Calculated properties

Co$_{7}$Ge (Pmm2, orthorhombic), interstitial C (C$_\text{i}$); r²SCAN; E$_{b}$ of one added C atom -1.20 eV; volume change on inserting one C atom 6.0 Å^3; difference in total cell magnetic moment (with minus without one interstitial C atom) -1.7 Bohr magnetons
Sc$_{3}$Ge$_{2}$ (P4/mbm, tetragonal), interstitial C (C$_\text{i}$); r²SCAN; E$_{b}$ of one added C atom 0.92 eV; volume change on inserting one C atom 4.5 Å^3; difference in total cell magnetic moment (with minus without one interstitial C atom) 0.43 Bohr magnetons
Y$_{3}$TaN$_{4}$ (Cmmm, orthorhombic), interstitial C (C$_\text{i}$); r²SCAN; E$_{b}$ of one added C atom -2.23 eV; volume change on inserting one C atom 11.8 Å^3; difference in total cell magnetic moment (with minus without one interstitial C atom) 0.00 Bohr magnetons
HfTiC$_{2}$ (R-3m, rhombohedral), native C interstitial (C$_\text{i}$); r²SCAN; E$_{b}$ of one added C atom -2.58 eV; volume change on inserting one C atom 9.1 Å^3; difference in total cell magnetic moment (with minus without one interstitial C atom) 0.00 Bohr magnetons
ZnZr$_{6}$N$_{4}$ (Cmcm, orthorhombic), interstitial C (C$_\text{i}$); r²SCAN; E$_{b}$ of one added C atom -0.58 eV; volume change on inserting one C atom 4.6 Å^3; difference in total cell magnetic moment (with minus without one interstitial C atom) 0.00 Bohr magnetons
Pd16B3 (C2/c), interstitial C; r²SCAN; E$_{b}$ of one added C atom -1.33 eV; volume change on inserting one C atom 7.7 Å^3; difference in total cell magnetic moment (with minus without one interstitial C atom) 0.00 Bohr magnetons
Hf$_{4}$SiN$_{3}$ (P6$_{3}$/mmc, hexagonal), interstitial C (C$_\text{i}$); r²SCAN; E$_{b}$ of one added C atom 0.21 eV; volume change on inserting one C atom 6.9 Å^3; difference in total cell magnetic moment (with minus without one interstitial C atom) 0.00 Bohr magnetons
Ni7Si3 (C2/m), interstitial C; r²SCAN; E$_{b}$ of one added C atom -1.93 eV; volume change on inserting one C atom 10.0 Å^3; difference in total cell magnetic moment (with minus without one interstitial C atom) 0.00 Bohr magnetons
Pd7B3 (P63mc), interstitial C; GGA-PBEsol; E$_{b}$ of one added C atom -2.56 eV; volume change on inserting one C atom 9.0 Å^3; difference in total cell magnetic moment (with minus without one interstitial C atom) 0.00 Bohr magnetons
GdScO$_{2}$ (R-3m, rhombohedral), interstitial C (C$_\text{i}$); r²SCAN (remark: may include the filling of a band); E$_{b}$ of one added C atom -1.07 eV
Mn$_{2}$FeGe$_{3}$ (Cmmm, orthorhombic), interstitial C (C$_\text{i}$); r²SCAN (remark: with the framework broken); E$_{b}$ of one added C atom -3.14 eV
La$_{2}$MgRuO$_{6}$ (R-3, rhombohedral), interstitial C (C$_\text{i}$); r²SCAN; E$_{b}$ of one added C atom -3.15 eV; volume change on inserting one C atom 17.5 Å^3; difference in total cell magnetic moment (with minus without one interstitial C atom) -2 Bohr magnetons
GaGe$_{2}$Sb (I-42d, tetragonal), interstitial C (C$_\text{i}$); r2SCAN+rVV10; E$_{b}$ of one added C atom -3.90 eV; volume change on inserting one C atom 17.4 Å^3; difference in total cell magnetic moment (with minus without one interstitial C atom) 0.00 Bohr magnetons
Sc$_{6}$Sb$_{5}$Te (C2/m, monoclinic), interstitial C (C$_\text{i}$); r2SCAN+rVV10; E$_{b}$ of one added C atom -2.69 eV; volume change on inserting one C atom 18.3 Å^3; difference in total cell magnetic moment (with minus without one interstitial C atom) 0.00 Bohr magnetons
α-diplatinum silicide, interstitial C (C$_\text{i}$); r²SCAN; E$_{b}$ of one added C atom -4.09 eV; volume change on inserting one C atom 15.2 Å^3; difference in total cell magnetic moment (with minus without one interstitial C atom) 0.00 Bohr magnetons
TiW$_{3}$ (Fm-3m, cubic), interstitial C (C$_\text{i}$); r²SCAN; E$_{b}$ of one added C atom -0.02 eV; volume change on inserting one C atom 7.6 Å^3; difference in total cell magnetic moment (with minus without one interstitial C atom) 0.00 Bohr magnetons
HfTaC (Pnma, orthorhombic), native C interstitial (C$_\text{i}$); r²SCAN; E$_{b}$ of one added C atom 1.33 eV; volume change on inserting one C atom 2.7 Å^3; difference in total cell magnetic moment (with minus without one interstitial C atom) 0.00 Bohr magnetons
palladium silicide (Pd$_{2}$Si) (P-62m, hexagonal), interstitial C (C$_\text{i}$); r²SCAN; E$_{b}$ of one added C atom -2.59 eV; volume change on inserting one C atom 8.1 Å^3; difference in total cell magnetic moment (with minus without one interstitial C atom) 0.00 Bohr magnetons
ZnIn2GeN4 (I-42m), interstitial C; r²SCAN (remark: may include the filling of a band, with the framework broken); E$_{b}$ of one added C atom -4.22 eV
CoSi$_{4}$ (I4/mmm, tetragonal), interstitial C (C$_\text{i}$); r²SCAN; E$_{b}$ of one added C atom -2.18 eV; volume change on inserting one C atom 10.0 Å^3; difference in total cell magnetic moment (with minus without one interstitial C atom) 0.00 Bohr magnetons
NaMg$_{4}$P$_{3}$ (R-3m, rhombohedral), interstitial C (C$_\text{i}$); r²SCAN; E$_{b}$ of one added C atom -2.94 eV; volume change on inserting one C atom 13.2 Å^3; difference in total cell magnetic moment (with minus without one interstitial C atom) 2 Bohr magnetons
Ti2V3C4 (C2/m), interstitial C; r²SCAN; E$_{b}$ of one added C atom 0.80 eV; volume change on inserting one C atom 2.3 Å^3; difference in total cell magnetic moment (with minus without one interstitial C atom) 0.00 Bohr magnetons
SrGe$_{4}$O$_{9}$ (P321, trigonal), interstitial C (C$_\text{i}$); r²SCAN (remark: with the framework broken); E$_{b}$ of one added C atom -3.59 eV
KNi$_{2}$Si (Pmmn, orthorhombic), interstitial C (C$_\text{i}$); r²SCAN; E$_{b}$ of one added C atom -1.26 eV; volume change on inserting one C atom 11.0 Å^3; difference in total cell magnetic moment (with minus without one interstitial C atom) 0.00 Bohr magnetons